According to r2SCAN meta-GGA, Y3Pd12Ag (P4/mmm) has a reflectance (450 nm) of 54 %, a reflectance (550 nm) of 47 %, a reflectance (633 nm) of 44 % and a reflectance (650 nm) of 43 %.

At the r2SCAN+rVV10 level, 2H-vanadium ditelluride (P6₃/mmc, hexagonal) shows a reflectance (450 nm) of 43 %, a reflectance (550 nm) of 40 %, a reflectance (633 nm) of 41 % and a reflectance (650 nm) of 41 %.

According to r2SCAN meta-GGA, AuLuPbS₃ (Cmcm, orthorhombic) has a nearest neighbours (Au–S) of 2.31 Å, a nearest neighbours (Lu–S) of 2.68 Å and a nearest neighbours (Pb–S) of 2.80 Å.

According to r2SCAN meta-GGA, MnMg₄N₄ (P1̄, triclinic) has an elastic constant (C45) of 8.8 GPa, an elastic constant (C46) of 2.1 GPa and an elastic constant (C56) of 5.5 GPa.

According to r2SCAN meta-GGA, GaInY₂ (P4/mmm, tetragonal) has a volume of 24.5 Å³ per atom.

At the r2SCAN meta-GGA level, GaRh₄Sc₂Ge (P4/mmm, tetragonal) shows a field gradient Vzz (Rh) of 0.90 ×10²¹ V/m², a field gradient's asymmetry (Rh) of 0.50, a field gradient Vzz (Ga) of -0.11 ×10²¹ V/m², a field gradient's asymmetry (Ga) of 0.00, a quadrupole coupling size (Ga) of 0.440 MHz and a highest NQR line (Ga) of 0.220 MHz.

According to r2SCAN meta-GGA, MnCr₅Si₂ (P4̄m2, tetragonal) has a plasma frequency of 3.77 eV, a rms Fermi velocity of 3.15 ×10⁵ m/s, a resistivity times mean free path of 11.4 ×10⁻¹⁶ Ω m², a lowest plasma frequency of 3.57 eV, a highest plasma frequency of 4.14 eV and a resistivity times mean free path along best axis of 9.37 ×10⁻¹⁶ Ω m².

At the r2SCAN meta-GGA level, SnZnCu₂Se₂S₂ (Fmm2, orthorhombic) shows an electrons per atom (filled shells, Cu 3d) of 9.8, a band centre from the valence band top (filled shells, Cu 3d) of -1.96 eV, an electrons per atom (filled shells, Zn 3d) of 10, a band centre from the valence band top (filled shells, Zn 3d) of -7.47 eV, an electrons per atom (filled shells, Sn 5s) of 1.3 and a band centre from the valence band top (filled shells, Sn 5s) of -8.93 eV.